Computed values

1. Hf5TiS6 (P-62m): SCAN D(E) averaged from about 0.4 eV below to about 0.4 eV above E_F 0.131 states/eV per atom